Task: estimate the r²SCAN+rVV10 with HSE06 band edges result for a Ca5P3O12F(10-11) (P63/m)/PbTiO3(100) (P4mm) junction.
Answer: valence band offset ΔEv (positive if lower in PbTiO3) -1.36 eV and conduction band offset ΔEc (positive if lower in PbTiO3) 3.32 eV

Task: estimate the r2SCAN result for F as an interstitial at the interface of SiO2 on Si(001), abrupt model (0.84×10¹⁴ per cm²) (remark: another sort of site lies lower; an idealized interface; this method failed its lab check).
Answer: segregation energy from bulk Si -1.40 eV

Q: What does r²SCAN with HSE06 band edges give for BeSi3 on amorphous Al2O3 (remark: a learned potential made the glass; doubtful)?
A: The Schottky barrier height for holes is 4.60 eV.

Task: estimate the r²SCAN with hybrid band edges result for a-Zr0.6Ti0.4O2 on a GaN substrate (remark: a learned potential made the glass; this method failed a lab check: barrier for electrons).
Answer: electron tunneling barrier 0.806 eV

Q: What does r2SCAN give for SrGe on β-Ga2O3(100)?
A: The areal energy density of the interface is -2.08 J m-2.

Task: estimate the r²SCAN+rVV10 result for Ra(111) (Im-3m) on top of MoTe2(001) (P21/m).
Answer: W_sep 1.06 J m-2, minimum interfacial distance 3.33 angstrom and contact potential difference Φ(Ra) − Φ(MoTe2) -2.49 eV

Q: What does r²SCAN with HSE06 band edges give for La on InAs(001) (remark: this method failed a lab check: a barrier's change between two contacts on one III–V crystal; this method failed a lab check: a barrier's change between two nitrides or other such compounds on Si or Ge)?
A: The Schottky barrier height for electrons is -0.83 eV and the Schottky barrier height for holes is 1.08 eV.

Task: estimate the r²SCAN+rVV10 result for Bi2S3(100) (Pnma) on top of AlAs(110) (F-43m).
Answer: W_sep 0.51 J m-2, minimum interfacial distance 2.39 angstrom and interfacial dipole -0.79 eV

Task: estimate the r²SCAN with hybrid band edges result for a-Sn0.6Hf0.4O1.45N0.36 on a GaN substrate (remark: a learned potential made the glass).
Answer: hole tunneling barrier -0.337 eV

Q: What does r²SCAN+rVV10 give for Cr(100) (Im-3m) on top of PdCoO2(01-12) (R-3m)?
A: The W_sep is 3.15 J m-2, the minimum interfacial distance is 2.02 angstrom and the contact potential difference Φ(Cr) − Φ(PdCoO2) is -1.24 eV.

Task: estimate the r²SCAN+rVV10 result for Pm-3m Ba3SnO(110) on F-43m CdSe(110).
Answer: minimum interfacial distance 2.75 angstrom and interfacial dipole -3.04 eV

Task: estimate the r²SCAN with HSE06 band edges result for Lu on Ga2AsP(001) (remark: this method failed a lab check: a barrier's change between two contacts on one III–V crystal; this method failed a lab check: a barrier's change between two nitrides or other such compounds on Si or Ge).
Answer: Schottky barrier height for electrons 0.48 eV and Schottky barrier height for holes 1.32 eV